{"compound": "Bi2S2Se", "space_group": "Immm", "method": "revTPSS", "orientationally averaged effective hole mass (harmonic average) [m₀]": 0.246}